Calculated properties

rev-vdW-DF2 run on orthorhombic IrGe (space group #62), (0 0 1) surface, film thickness 12.5 Å finished: E_surf = 1.68 J/m2